Within r2SCAN on r2SCAN+rVV10 geometries, an N atom (bonded to 2 C and Hf; one of 2 alike) of intact adsorbed Hf(NMe2)4 on OH-terminated amorphous HfO2 (6.7 OH nm⁻²) (coverage 0.84 per nm²) (remark: one small patch, and a learned potential made the glass; at best metastable, as a reacted form is lower; a bond of the surface opens) is found to have an atoms-in-molecules (AIM) charge on N in the ground state of -1.29 e, a QTAIM charge of N in the presence of the core hole, including the hole's charge of -1.21 e, a Bader electrons gained by the adsorbate upon core-hole creation (overestimates the charge transfer) of 0.13 and an initial-state N 1s CLS range over like atoms (max − min) of 0.06 eV.
single K atom on free-standing ML 1T-ZrS2 with a top-bottom S vacancy pair at the shortest possible separation was studied in rev-vdW-DF2 on r2SCAN+rVV10 geometries (remark: the same calculation in r2SCAN+rVV10 missed its lab check; includes a lasting relaxation of the sheet; the empty opening is metastable), where its adsorption energy at the most stable site, relative to the isolated atom (positive = bound) equals 2.84 eV, its energy at the penetration transition state, referenced to the free atom equals -0.44 eV, its energy relative to an adatom on the pristine sheet at its deepest site equals -0.01 eV and its energy of the penetration transition state referenced to the adatom on the pristine sheet equals 2.39 eV.
The reaction SiH3CH3(g) → SiH3* + CH3* (dissociative adsorption) at two neighbouring atoms of a step's edge (bare Si and bare Si) on otherwise H-terminated Si(001)-(2×1) with nonrebonded SB steps (4.73 nm² cell) was studied in rev-vdW-DF2//r2SCAN+rVV10 (remark: r2SCAN+rVV10 missed its lab check on barriers; a spin crossing wasn't calculated; its electronic state is in doubt), where its activation energy from the adsorbed state equals 0.97 eV and its overall activation energy, largest rise from any state to a later one equals 0.97 eV.
Within DFT-PBEsol, a rutile TiO2 supercell (8 formula units) with 1 Y and 1 V substituting for Ti atoms (lowest arrangement found, stress-free, space group Cm, the ideal rutile cell's axes a ≤ b) (remark: the same calculation in r2SCAN+rVV10 missed its lab check; functionals give different forms of the rutile cell; the cell is polar, so this may be a frozen ferroelectric's response; undoped rutile TiO2 comes out much too soft) is found to have an a-axis soft-mode frequency of 185 cm⁻¹, a soft-mode wavenumber along b of 185 cm⁻¹, a soft-mode frequency along the c axis of 73 cm⁻¹, a ratio of the soft-mode dielectric strength to the ionic permittivity along a of 0.64, a soft-mode fraction of the ionic dielectric tensor component ε_ion,bb of 0.64 and a soft-mode share of the c-axis lattice permittivity of 0.39.